Simulation summary

Na2GeO3 in Cm, Sb_{Ge} defect, 1 out of 6 by LDA → calculated widest DOS gap near the Fermi level EF 1.788 eV, calculated ε(lowest unoccupied) − ε(highest occupied) 0.000 eV
MgAl2H8 in P-3m1, sheet, 1 layer by r2SCAN+D3(BJ) → E_form -0.02 eV atom⁻¹
SiCO4 in C2221, Ga_{C} defect, 1 out of 4 by PBEsol → a 6.582 Å, b lattice parameter 6.485 Å, c 6.431 Å, mean dopant-site bond length (CN = 4) 1.805 Å, ΔV_atom/V_atom 12.17 %
body-centered cubic W(110) surface, 4.5 Å thin film by PBEsol → surface energy per unit area 3.42 J m⁻² [observed: W (Im-3m): mean surface energy 2.8 J/m² (crystal-vapor)]